Calculated properties

Calculations on the band of the antisymmetric Si-O stretch of OH bonded to Si (mixed with the bend of OH bonded to Si; one mode per cell) at the reacting site before the step O-H* + (O)2Hf(C5H5)(NMe2)* → (O)3Hf(C5H5)* + HNMe2 (earlier: HfCp(NMe2)3 binds at O-H and loses NMe2 as HNMe2, then the grafted group loses NMe2 as HNMe2 to another O-H) on a-SiO₂ surface at a coverage of 4.1 OH/nm² (1.5 nm² cell) with r2SCAN+rVV10 (remark: not checked against measurements; one small patch, and a learned potential made the glass) yield an infrared intensity (per cell, field normal to the surface) of 21 km/mol. Calculations on the band of the symmetric Ti-Cl stretch of Cl bonded to Ru and Ti (mixed with the Ru-Cl stretch of Cl bonded to Ru and Ti; one mode per cell) at the reacting site before the step TiCl3* → TiCl2* + Cl* (earlier: TiCl4 dissociates at its bond to Cl) on Ru(0001) with no preadsorbed species (1.0 nm² cell) with GGA-PBEsol (remark: not checked against measurements) yield an infrared intensity (per cell, field normal to the surface) of 8.1 km/mol. Calculations on the band of the N-H stretch of weakly hydrogen-bonded NH2 bonded to Si (one mode per cell) at the reacting site after the step N-H* + HfI4 → N-HfI3* + HI on β-Si₃N₄(0001) with NH₂ and NH coverages of 6.0 and 6.0 nm⁻² (1.5 nm² cell) with rev-vdW-DF2 (remark: not checked against measurements; the product may have lower forms) yield an infrared intensity (per cell, field normal to the surface) of 28 km/mol. Calculations on the band of the O-H stretch of OH bonded to Si (3 modes per cell) at the reacting site after the step O-H* + HfCl4 → O-HfCl3* + HCl on (111) face of silicon with one OH grafted onto each outermost silicon atom (1.2 nm² cell) with GGA-PBEsol (remark: not checked against measurements; an idealized termination; the product may have lower forms; rough, from few k-points) yield an infrared intensity (per cell, summed over both in-plane directions) of 220 km/mol.